Calculations on P replacing Si at a Si dangling bond with two C and one N back bonds near the 4H-SiC(11-20)/nitrided SiO2 interface (0.7 Å into the 4H-SiC from interface 1) with r2SCAN (remark: one site in one model; the same calculation in HSE06 missed its lab check) yield a transition level above valence band of 4H-SiC (+1/0) of 0.24 eV.